Computed values

Within r²SCAN+rVV10, GdO(OH) in Pmn2$_{1}$ is found to have a site magnetic moment (max.) of 6.87 μB, a magnetization of 0.00 T and an energy by which FM order is favored over the best competing order of -4 meV per magnetic atom.

Within r²SCAN, K2RuOsO6 in Fm-3m is found to have a site magnetic moment (max.) of 0.96 μB, a magnetization of 0.00 T and a magnitude of the spin polarisation of the Fermi-level density of states of 100 %.